anatase TiO2 (space group I41/amd), Al on Ti's site next to Y on Ti's site, in its lowest form at each charge / DFT-HSE06 (remark: its two charges lie on unlike sites or axes; not checked against measurements) / charge-state transition level (0/2-) referenced to the VBM 1.29 eV / rate of change with pressure of ET − EV for the (0/-2) level -8 meV/GPa / rate of change with pressure of EC − ET for the (0/-2) level 7 meV/GPa
diamond cubic Si (space group Fd-3m, #227), Se_{Si}–Cl_{i}, μ_tot(q = +1) = 0 μB, μ_tot(q = 0) = 1 μB / DD-r2SCAN (remark: it has rearranged away from the named sites) / charge-state transition level (+/0) referenced to the VBM 1.02 eV / charge-state transition level (+/0) under the CBM 0.13 eV